Simulation summary

Q: What does r2SCAN+U give for BaSr5Fe2Ga2O12 (space group Amm2)?
A: The net magnetic moment μ is 0.0 μB per atom.

Q: What does r2SCAN meta-GGA give for Zn4Ti3Ge3O16 (space group R32)?
A: The net magnetic moment μ is 0.0 μB per atom.

Task: estimate the r2SCAN meta-GGA result for ScTi5N4 (space group P-1).
Answer: net magnetic moment μ 0.0 μB per atom

Task: estimate the r2SCAN meta-GGA result for PdSn2 (space group Cmce).
Answer: net magnetic moment μ 0.0 μB per atom

Q: What does HSE06 hybrid DFT give for cubic double perovskite strontium aluminum tantalate?
A: The net magnetic moment μ is 0.0 μB per atom.

Q: What does r2SCAN meta-GGA give for InTi2N2 (space group P4/nmm)?
A: The net magnetic moment μ is 0.0 μB per atom.

Task: estimate the r2SCAN meta-GGA result for Sc3ZrC2 (space group R-3m).
Answer: net magnetic moment μ 0.0 μB per atom

Task: estimate the r2SCAN+rVV10 result for ScGaS3 (space group Pnma).
Answer: net magnetic moment μ 0.0 μB per atom